DFT results

Within r2SCAN with HSE06 band edges, Ce on Zr's site in HfZrO4 [P21] (an ordered alloy, in the growth that favours it most, with chemical potentials relative to the elements of -8.97 eV for Ce and -9.04 eV for Zr) (remark: not checked against measurements) is found to have a formation energy in the 0 charge state with the Fermi level at the valence band maximum of 0.65 eV, a formation energy in the -1 charge state with the Fermi level at the valence band maximum of 4.32 eV and a formation energy with the Fermi level at midgap of 0.65 eV.

the elementary step N(CH$_3$)$_2$* → CH$_3$NCH$_2$* + H* on the Al-terminated (110) surface of γ-TiAl was studied in harmonic transition-state theory on rev-vdW-DF2 (remark: this method missed its lab check on barriers), where its 200 °C forward rate constant, log10(k/s⁻¹) equals 1.8, its 300 °C forward rate constant, log10(k/s⁻¹) equals 3.8, its 400 °C forward rate constant, log10(k/s⁻¹) equals 5.2 and its log10 of the backward rate constant in site⁻¹ s⁻¹ at 300 °C and unit coverages equals 3.7.

a free-standing (110) slab of monoclinic (P21/c) ZrO$_2$ with 8 cation layers (39 Å² surface cell, each side modified by 1 × (−3 O, +2 N)) was studied in r2SCAN+rVV10 (remark: not checked against measurements), where its average bond length in cation layer 1 from the surface (averaged over both surfaces) equals 2.062 Å, its average bond length in cation layer 2 from the surface (averaged over both surfaces) equals 2.149 Å, its average bond length in cation layer 3 from the surface (averaged over both surfaces) equals 2.159 Å and its average bond length in cation layer 4 from the surface (averaged over both surfaces) equals 2.144 Å.

the reaction N2H4* → 2 NH2* on Ru(0001) was studied in RPBE//rev-vdW-DF2, where its energy barrier for the surface reaction from the adsorbed initial state equals 0.29 eV and its transition-state energy relative to the gas-phase reactant equals -0.49 eV.